DFT results

HSE gives a (010)-oriented SrAu₂SnS₄ surface (I222) (7.6 Å thin film) an electron affinity of 3.85 eV.
HSE predicts that a (001)-oriented NiWO₄ surface (P2₁/c) (7.5 Å thin film) has a net moment of 0.33 μB per atom.